First-principles data

P on Hf's site in amorphous Hf41Si11N48, mean over sites / PBEsol on r²SCAN geometries (remark: not checked against measurements; a learned potential made the glass; other atoms move most in some hops; sites were chosen for an easy hop of the host's atom) / barrier to hop into a neighbouring Hf vacancy 1.31 eV